Calculated properties

An O atom (bonded to 1 Si at 1.64 Å and 2 Hf at 2.10 to 2.40 Å; 1.3 Å into the amorphous SiO2 from the SiO2/HfO2 interface nearest the channel's upper face) in a stack of HfO2/SiO2 on Si(001) (model 2) was studied in r2SCAN ΔSCF on HSE06 geometries (remark: atoms' shifts narrowly missed their lab check; one small model of the interface), where its core-level O 1s binding-energy shift (relative to the mean line inside the amorphous SiO2 on the channel's upper face) equals -0.47 eV. Within HSE06 ΔSCF on r2SCAN geometries, an O atom (of a hydroxyl; neighbours Zn at 1.97 Å (which has 5 O), In at 2.25 Å (6 O); H at 0.983 Å; 0.98 Å from the defect) at interstitial H (charge +1; as a hydroxyl; nearest metals Ga at 2.3 Å, Zn at 2.5 Å, In at 2.5 Å, Ga at 2.6 Å and Zn at 2.9 Å) in amorphous indium gallium zinc oxide with an atomic ratio of In:Ga:Zn = 2:1:2 (remark: a learned potential made the glass; without the cell's charged background, about 0.2 eV higher per unit of positive charge) is found to have a core-level O 1s binding-energy shift (relative to its element's mean in the defect-free film) of 1.24 eV. A S dopant on an O site adjacent to a Si vacancy in alpha-quartz silica (charge -2, atom: O with 1 Si at 1.62 Å and 1 S at 1.71 Å, 1.4 Å from the defect) was studied in PBEsol ΔSCF on r2SCAN geometries (remark: such values missed their lab check), where its core-level O 1s binding-energy shift (relative to the perfect crystal) equals -2.20 eV. An O atom (of a hydroxyl; neighbours In at 2.06 Å (which has 4 O), In at 2.30 Å (5 O); H at 0.968 Å; 0.97 Å from the defect) at interstitial H (charge +1; as a hydroxyl; nearest metals In at 2.6 Å, In at 2.6 Å, Zn at 3.7 Å, Zn at 3.7 Å and Zn at 3.8 Å) in amorphous InGaZnO₄ with a low mass density of 4.75 g cm⁻³ was studied in HSE06 ΔSCF on r2SCAN geometries (remark: a learned potential made the glass; without the cell's charged background, about 0.2 eV higher per unit of positive charge), where its core-level O 1s binding-energy shift (relative to its element's mean in the defect-free film) equals 1.53 eV. An added O atom (bonded to 2 Ti at 1.87 to 1.90 Å and 1 Hf at 2.09 Å; 1.5 Å into the amorphous HfO2 from the electrode's outer plane) at interstitial O (1.5 Å into the amorphous HfO2 from the electrode's outer plane) in a stack of TiN(001)/a-HfO₂/TiN(001) stack with 5.2 extra O atoms per nm² was studied in PBEsol ΔSCF on r2SCAN geometries (remark: atoms' shifts narrowly missed their lab check; one small model of the interface; the stack has a lower, rebuilt form; includes a wider rearrangement of the stack; atoms move off their sites; the shift's zero is unsure by a few tenths of an eV), where its core-level O 1s binding-energy shift (relative to the mean line 3 to 5.5 Å from the metal in the amorphous HfO2 without the defect) equals -0.32 eV, its initial-state part of the O 1s shift (relative to the mean line 3 to 5.5 Å from the metal in the amorphous HfO2 without the defect) equals 0.34 eV and its final-state (screening) part of the O 1s shift (relative to the mean line 3 to 5.5 Å from the metal in the amorphous HfO2 without the defect) equals -0.66 eV. Within HSE06 ΔSCF on r2SCAN geometries, an O atom (neighbours Ga at 1.84 Å (which has 4 O), Zn at 1.91 Å (4 O), In at 2.16 Å (5 O); 3.35 Å from the defect) at interstitial H (charge -1; as H on metal; nearest metals In at 1.8 Å, Zn at 2.3 Å, In at 2.8 Å, Zn at 3.0 Å and Zn at 3.1 Å) in amorphous In-Ga-Zn oxide (In:Ga:Zn = 4:2:3) (remark: not checked against measurements; a learned potential made the glass; usually not the lowest form at this charge; without the cell's charged background, about 0.2 eV higher per unit of positive charge) is found to have a core-level O 1s binding-energy shift (relative to its element's mean in the defect-free film) of 0.60 eV. An O atom (neighbours Ga at 1.82 Å (which has 4 O), Zn at 1.93 Å (4 O), In at 2.04 Å (5 O)) in amorphous indium gallium zinc oxide with an atomic ratio of In:Ga:Zn = 1:1:2 (quenched, defect-free, sample ID 5) was studied in r2SCAN ΔSCF (remark: not checked against measurements; a learned potential made the glass), where its core-level O 1s binding-energy shift (relative to its element's mean in the defect-free film) equals -0.44 eV. Within HSE06 ΔSCF on r2SCAN geometries, an O atom (neighbours In at 2.01 Å (which has 6 O), In at 2.08 Å (5 O), In at 2.10 Å (5 O); 2.43 Å from the defect) at interstitial H (charge -1; as H on metal; nearest metals In at 1.8 Å, In at 1.9 Å, In at 3.2 Å, In at 3.3 Å and In at 3.4 Å) in glassy In₂O₃ (remark: not checked against measurements; a learned potential made the glass; usually not the lowest form at this charge; includes a lasting rearrangement of the glass; without the cell's charged background, about 0.2 eV higher per unit of positive charge) is found to have a core-level O 1s binding-energy shift (relative to its element's mean in the defect-free film) of -0.59 eV.